{"formula": "vacancy on an O site near the interface of SiO2 with polar-face 4H-SiC (structure model 3)", "case": "0.6 Å into the amorphous SiO2 from interface 2, the C face, (000-1), of 4H-SiC against SiO2, total charge 0, reaction: Si-C + HF → Si-F + H-C", "xc": "HISS", "remark": "one path at one site in one model; an end point may not be fully relaxed; may include a change elsewhere in the stack; not checked against measurements", "forward barrier [eV]": 2.71, "reverse barrier [eV]": 3.58, "reaction energy (final less initial state) [eV]": -0.87}
{"formula": "α-cristobalite SiO2(101) with 4.9 single silanols per nm²", "case": "reaction O-B(OMe)2* + H2O → O-B(OH)(OMe)* + MeOH (co-reactant's ligand exchange; following O-H* + B(OMe)3 → O-B(OMe)2* + MeOH; the grafted B is bonded to one O of the surface), 1.63 nm² cell", "xc": "transition-state theory on rev-vdW-DF2//r2SCAN+rVV10", "remark": "r2SCAN+rVV10 missed its lab check on barriers; a higher saddle may lie on the way; the products lie above the transition state", "log10 of the rate of crossing the barrier in s⁻¹ (from the gas at 1 Torr, per free site, 100 °C)": 0.7, "log10 of the rate of crossing the barrier in s⁻¹ (from the gas at 1 Torr, per free site, 200 °C)": 0.7, "log10 of the rate of crossing the barrier in s⁻¹ (from the gas at 1 Torr, per free site, 300 °C)": 0.7, "log10 of the rate of crossing the barrier in s⁻¹ (from the gas at 1 Torr, per free site, 400 °C)": 0.6, "log10 of the rate constant of crossing the barrier in s⁻¹ (from the adsorbed state, 100 °C)": 3.1, "log10 of the rate constant of crossing the barrier in s⁻¹ (from the adsorbed state, 200 °C)": 4.8}
{"formula": "beta-Ga2O3", "case": "calcium–silicon complex (CaGa–SiGa), C1-symmetry pair on gallium sites with coordination numbers 6 and 4, Q = 0 e", "xc": "r²SCAN", "mean distance from Si to 4 O neighbours (for the defect's Si) [Å]": 1.643, "net spin moment [μB]": 0}
{"formula": "α-Al2O3", "sg": "R-3c", "case": "interstitial W, net spin 1 μB at charge +1 and 0 μB at charge 0", "xc": "HSE06 + one-dimensional multiphonon theory", "remark": "other routes probably dominate; depends on where the coupling is taken; such values missed their lab check badly, and real capture can be far faster", "direct multiphonon capture cross-section at 300 K (electron capture at charge +1) [cm²]": 8.7e-17, "direct multiphonon capture cross-section at 150 K (electron capture at charge +1) [cm²]": 1.5e-16, "direct multiphonon capture cross-section at 450 K (electron capture at charge +1) [cm²]": 7.5e-17, "direct multiphonon capture coefficient at 300 K (electron capture at charge +1) [cm³/s]": 1.6e-09, "activation energy of the capture cross-section near 300 K (electron capture at charge +1) [eV]": -0.01}
{"formula": "decomposition of chemisorbed or physisorbed CH3F to surface-bound CH3 and F on Si/Ti-terminated Ti5Si3(0001)", "xc": "optB88-vdW//rev-vdW-DF2", "remark": "not checked against measurements; the program warned about an electronic state", "reaction energy (each species adsorbed separately) [eV]": -3.84}
{"formula": "Si", "case": "interstitial calcium (Ca_i), charge 0, spin 1, about C3v symmetry, nucleus: Ca with 10 Si at 2.56 to 2.82 Å, part of the defect and with the most spin", "xc": "HSE06", "remark": "probably depends on the cell's size; the isotropic part lacks core polarization", "principal ⁴³Ca hyperfine value (smallest in size) [MHz]": 0.19, "principal ⁴³Ca hyperfine value (middle in size) [MHz]": -0.29, "principal ⁴³Ca hyperfine value (largest in size) [MHz]": -0.29}
{"formula": "an O vacancy in amorphous In-Ga-Sn-Zn oxide (In:Ga:Sn:Zn = 2:1:1:2)", "case": "mean over sites, Fermi level at the conduction band minimum, against ½O2", "xc": "HSE06 (relaxed in HSE06)", "remark": "a learned potential made the glass; not checked against measurements", "formation energy (charge +2) [eV]": 2.81}
{"formula": "non-crystalline In–Ga–Zn oxide with [In]:[Ga]:[Zn] = 2:3:1", "case": "O atom (bonded to 2 In and 1 Ga; 3.62 Å from the defect) at an O vacancy holding two H (charge 0; as two H on metals; the missing O was bonded to 1 In and 2 Ga; nearest metals In at 1.9 Å, Ga at 2.0 Å, Ga at 2.5 Å, Ga at 3.2 Å and Ga at 3.6 Å)", "xc": "r²SCAN", "remark": "not checked against measurements; a learned potential made the glass; includes a lasting rearrangement of the glass; with the core hole its sign may differ", "initial-state O 1s binding-energy shift (relative to its element's mean in the defect-free film) [eV]": 0.00, "initial-state O 1s binding-energy shift (relative to the same atom without the defect) [eV]": 0.03}
{"formula": "tetragonal GeO2", "case": "substitutional technetium impurity at the germanium site (TcGe), charge +1, spin 1, about C2h symmetry, nucleus: Ge with 6 O at 1.85 to 1.91 Å, 3.48 Å from the atom with the most spin, mean of 4 alike", "xc": "r2SCAN on HSE06 geometries", "remark": "the ground state is unsure; the isotropic part lacks core polarization", "isotropic ⁷³Ge hyperfine coupling a [MHz]": -2.91, "axial ⁷³Ge hyperfine coupling b (A∥ = a + 2b) [MHz]": -0.21}
{"formula": "a-SiO2 on monolayer MoS2", "case": "Si atom (bonded to 3 O at 1.59 to 1.60 Å and 1 S at 2.33 Å; 2.6 Å from the defect's centre; 1.4 Å into the amorphous SiO2 from the interface) at an O vacancy (charge +2; 1.8 Å into the amorphous SiO2 from the interface) in a stack", "xc": "HSE06 on HSE06+D3(BJ) geometries", "remark": "one small model of the interface; includes a wider rearrangement of the stack", "intrinsic-atomic-orbital (IAO) charge of Si (ground state) [e]": 1.68}
{"formula": "gas-phase protolysis TaH3Cp2 + CH3OH → TaH2(CH3O)Cp2 + H2", "xc": "transition-state theory with Eckart tunneling on PW6B95-D3(BJ)//ωB97X-D3(BJ)", "remark": "the same calculation in ωB97M-V missed its lab check on rates", "log10 of the rate constant in cm³ molecule⁻¹ s⁻¹ (100 °C, high-pressure limit)": -30.8, "log10 of the rate constant in cm³ molecule⁻¹ s⁻¹ (200 °C, high-pressure limit)": -27.3, "log10 of the rate constant in cm³ molecule⁻¹ s⁻¹ (300 °C, high-pressure limit)": -25.0, "log10 of the rate constant in cm³ molecule⁻¹ s⁻¹ (400 °C, high-pressure limit)": -23.3}
{"formula": "nitrogen dangling bond with two Si neighbours and one Ga neighbour plus an added H atom, near the interface of Si3N4 grown on the polar faces of Al0.25Ga0.75N", "case": "d = 1.3 Å into a-Si3N4 from the metal-polar (0001) Al0.25Ga0.75N interface (#1)", "xc": "HSE06", "remark": "one site in one model; a lower structure may be missing; a form with H as a separate proton is probably lower; not checked against measurements", "binding energy (positive if bound) relative to a free H atom (Fermi level at the VBM of Al0.25Ga0.75N) [eV]": 3.27}
{"formula": "a bilayer of BiTeI (I-Bi-Te from the bottom) on BiTeI (Te-Bi-I from the bottom) midway between AbC AbC and AbC BcA stacking", "case": "sites lettered from the bottom, anions in capitals", "xc": "LDA", "remark": "not checked against measurements", "energy relative to AbC AbC stacking [meV per unit cell]": 21.98, "interlayer spacing between the facing atomic planes [Å]": 3.264}
{"formula": "HfZrO4", "sg": "Pc", "case": "Ga on Hf's site next to Ta on Hf's site, polar orthorhombic phase, Hf and Zr in alternate (001) planes, charge -1, spin 1/2, about C1 symmetry, nucleus: Hf with 7 O at 2.04 to 2.26 Å, 3.77 Å from the atom with the most spin", "xc": "DD-PBE0 on HSE06 geometries", "remark": "hardly checked against measurements for such a metal; the isotropic part lacks core polarization", "isotropic ¹⁷⁷Hf hyperfine coupling a [MHz]": 2.53, "axial ¹⁷⁷Hf hyperfine coupling b (A∥ = a + 2b) [MHz]": 0.41}
{"formula": "3C-SiC", "case": "silicon self-interstitial (Si_i), 3C polytype, charge +3, spin 1/2, about C3v symmetry, nucleus: Si with 4 C at 1.82 to 1.83 Å and 6 Si at 2.38 to 2.40 Å, part of the defect and with the most spin", "xc": "r2SCAN on HSE06 geometries", "remark": "the cell is far too small for this state", "net spin on the atom (in its Voronoi cell) [electrons]": 0.033}
{"formula": "non-crystalline In–Ga–Zn oxide with [In]:[Ga]:[Zn] = 2:1:2", "case": "O atom (bonded to 1 Ga and 3 Zn; 3.04 Å from the defect) at an O vacancy holding two H (charge 0; as two H on metals; the missing O was bonded to 1 In, 1 Ga and 1 Zn; nearest metals Ga at 1.7 Å, Zn at 2.1 Å, In at 2.2 Å, Zn at 3.4 Å and Ga at 3.5 Å)", "xc": "r²SCAN", "remark": "such values missed their lab check; a learned potential made the glass", "quadrupole coupling C_Q of ¹⁷O [MHz]": 2.95, "field-gradient asymmetry η": 0.72}